DFT results

When Sb₂TiAlO₆ in Pmm2, No. 25 is calculated with rev-vdW-DF2, the density of states within about 0.2 eV of the Fermi energy is 0.195 states/eV per atom, the spin polarisation near the Fermi level is 57.10 % and the largest local spin magnetic moment μ_spin is 0.534 μB.
We ran vdW-DF2 on ZnAl2 in P-3m1 (remark: doubtful: the k-mesh, or the interpolation on it, may be too coarse) and found that its density of states within about 0.2 eV of the Fermi energy is 0.355 states/eV per atom.
We ran optB88-vdW on Sn₂Pd in I4/mmm, No. 139 (at the lattice parameters of Bi₂Pd) and found that its density of states within about 0.2 eV of the Fermi energy is 0.544 states/eV per atom and its mean magnitude of the group velocity on the Fermi surface is 7.275 10⁵ m/s.
We ran PBEsol on ScZrTaV in Pmm2, No. 25 ((001)-plane biaxial strain: +1.5%) and found that its density of states within about 0.2 eV of the Fermi energy is 1.138 states/eV per atom, its mean magnitude of the group velocity on the Fermi surface is 3.030 10⁵ m/s, its strain energy is 4.933 meV/atom and its mean in-plane stress σ∥ (positive = tensile) is 2.779 GPa.
When ReSSe in R3m, No. 160 (at the lattice parameters of WSSe) is calculated with r²SCAN, the density of states within about 0.2 eV of the Fermi energy is 0.878 states/eV per atom and the mean magnitude of the group velocity on the Fermi surface is 2.686 10⁵ m/s.
When TiMoSi4 in Amm2 is calculated with PBEsol, the density of states within about 0.2 eV of the Fermi energy is 0.587 states/eV per atom.
We ran LAK on CoPtGeSi in Pmn21 and found that its density of states within about 0.2 eV of the Fermi energy is 0.164 states/eV per atom.
We ran vdW-DF2 on Ag₂NiGe in P3m1, No. 156 (P = 5 GPa) (remark: doubtful: the k-mesh, or the interpolation on it, may be too coarse) and found that its density of states within about 0.2 eV of the Fermi energy is 0.398 states/eV per atom and its mean magnitude of the group velocity on the Fermi surface is 5.957 10⁵ m/s.
When Ga₃AsSb₂ in P3m1, No. 156 is calculated with r²SCAN (remark: doubtful), the density of states within about 0.2 eV of the Fermi energy is 0.017 states/eV per atom.
When Zn3In2 in R-3m is calculated with PBEsol, the density of states within about 0.2 eV of the Fermi energy is 0.313 states/eV per atom.
When Pt3Se4S2 in R3 (-2% biaxial strain in the (0001) plane) is calculated with PBE (remark: doubtful), the density of states within about 0.2 eV of the Fermi energy is 0.150 states/eV per atom.
We ran LDA (VWN) on ZnSe₂ in P3̄m1, No. 164 and found that its density of states within about 0.2 eV of the Fermi energy is 0.657 states/eV per atom and its mean magnitude of the group velocity on the Fermi surface is 6.845 10⁵ m/s.
We ran WC on SnSiGe2 in R3m (remark: doubtful) and found that its density of states within about 0.2 eV of the Fermi energy is 0.066 states/eV per atom.
We ran PBEsol on Ca2TiNbO6 in P4/mmm and found that its density of states within about 0.2 eV of the Fermi energy is 0.192 states/eV per atom.
We ran PBE on Pt3IrAl4 in R3 (+2% uniaxial strain along [0001]) and found that its density of states within about 0.2 eV of the Fermi energy is 0.474 states/eV per atom, its strain energy is 3.269 meV/atom and its uniaxial stress σ (positive in tension) is 3.516 GPa.
We ran r²SCAN on Ti₂S₃Se in P3m1, No. 156 (remark: doubtful) and found that its density of states within about 0.2 eV of the Fermi energy is 0.191 states/eV per atom.